First-principles data

Formula  Space group  System  Method  Remark  E_sol(Be) vs. bulk Be [eV]
Ta2N (tantalum heminitride)  #162  Be at an interstitial site  r²SCAN  not checked against measurements  2.26